WC predicts that Hg3ZnSe2Te2 (Amm2) has a ΔE_f of -0.25 eV per atom.

DFT-LDA predicts that LiLuSi2O6 (R-3) has a ΔE_f of -3.17 eV per atom.

SevenNet-l3i5 (machine-learned potential) gives YCuSnSe2S (Cc) a ΔE_f of -0.99 eV per atom.

hybrid DFT (HSE06) gives BaO4 (C2/c) a ΔE_f of -0.84 eV per atom.

hybrid DFT (HSE06) gives Mg2ScCu intermetallic (I4/mmm) a ΔE_f of -0.13 eV per atom.

mBEEF gives Li2SrTe2 (P-3m1) a ΔE_f of -1.49 eV per atom.

rev-vdW-DF2 predicts that RbRhS2 (R3m) has a ΔE_f of -0.86 eV per atom.

PET-OMat-S+D3(BJ) (machine-learned potential) predicts that indium gallium antimonide (InGa4Sb5) (I-4m2) has a ΔE_f of -0.07 eV per atom.

PET-OMat-S (machine-learned potential) gives NbMo2C2N (Amm2) a ΔE_f of -0.44 eV per atom.

PET-OMat-S (machine-learned potential) predicts that Au2CdSiSe3Te (Cm) has a ΔE_f of -0.21 eV per atom.

DFT (r2SCAN) predicts that silver copper gallium fluoride (Ag2CuGaF6) (C2/m) has a ΔE_f of -1.88 eV per atom.

DFT (r2SCAN) gives ScTiCu4GaAl (P4/mmm) a ΔE_f of -0.38 eV per atom.

optB88-vdW gives Au3Zn (Cmmm) a ΔE_f of -0.10 eV per atom.

PET-OMat-S (machine-learned potential) gives chalcopyrite copper indium diselenide a ΔE_f of -0.44 eV per atom. As measured, CuInSe2 (I-42d) has a formation enthalpy of -200 kJ/mol, or -0.52 eV/atom.

DFT (PBEsol) gives K2HSBr (P21/m) a ΔE_f of -1.22 eV per atom.

DFT (r2SCAN) gives Y2ZnAl intermetallic (Fm-3m) a ΔE_f of -0.45 eV per atom.